Within DFT-HSE06, In₂SrBa₂O₆ [C2/c] is found to have a ΔH_f of -2.21 eV per atom.